First-principles data

monoclinic GaAlInB2N5 in Cm, No. 8 / r²SCAN+D3(BJ) (remark: doubtful: it includes the strain energy of another functional's geometry) / excess enthalpy over a mechanical mixture of Cm GaAl2B2N5 and Cm GaIn2B2N5: 38.59 meV per atom